Computed values

crystal; space group; case; functional; remark; result
Rb4OBr2; I4/mmm; (1 0 0) surface, 5.4-Å-thick slab; HSE03; -; theoretical smallest direct gap 1.674 eV
Nb2Ta2CN3; P-3m1; (11-20) surface, 4.6-Å-thick slab; HSE12; doubtful: it includes the strain energy of another functional's geometry; γ_surf 2.72 J/m²